Computed values

Crystal; Case; Theory; Remark; Result
Pca2₁ HfO2 with Sc on 12.5% and Nb on 12.5% of the cation sites; fully relaxed Hf24Sc4Nb4O64 supercell, one special quasi-random structure; HSE; not checked against measurements; "Hill bulk modulus 194 GPa; Hill shear modulus 110 GPa"
wurtzite-type GaN with magnesium substituted on 8.33% and zirconium on 8.33% of the cation sites; (0001) epitaxial film, -2% biaxial strain, alloy modeled by one Ga40Mg4Zr4N48 SQS; LDA; the same calculation in HSE06 missed its lab check; theoretical band gap (counting any defect levels) 2.03 eV
hydroxylated monoclinic HfO2(-111), with 2.3 terminal OH and 2.3 bridging OH per nm²; reaction O-H* + Ta(NMe2)5 → O-Ta(NMe2)4* + HNMe2 (first ligand exchange), 1.31 nm² cell; transition-state theory on ωB97M-V//r²SCAN+rVV10; "r2SCAN+rVV10 missed its lab check on barriers; a barrierless path may exist; the products lie above the transition state"; "log10 of the rate constant of crossing the barrier in s⁻¹ (from the adsorbed state, 100 °C) 11.6; log10 of the rate constant of crossing the barrier in s⁻¹ (from the adsorbed state, 200 °C) 11.9; log10 of the rate constant of crossing the barrier in s⁻¹ (from the adsorbed state, 300 °C) 12.0; log10 of the rate constant of crossing the barrier in s⁻¹ (from the adsorbed state, 400 °C) 12.1"
CHC* on Mo(111); -; rev-vdW-DF2; -; "shortest bond from adsorbate C to surface Mo 2.15 Å; C-C bond length within the adsorbate 1.45 Å; C-H bond length within the adsorbate 1.14 Å"